PBEsol ΔSCF on r2SCAN+rVV10 geometries gives a C atom (in C16H42N4Zr; bonded to 2 H, N and C; one of 8 alike) of reacted Zr(NEt2)4 (turned into C16H42N4Zr (with H2 from the slab, on O)) on α-cristobalite SiO2(101) with 4.9 single silanols per nm² (coverage 0.61 per nm²) (remark: not checked against measurements; other products may be lower) a core-level C 1s binding-energy shift (relative to C bonded to 2 H, N and C in gaseous Zr(NEt2)4) of 0.68 eV.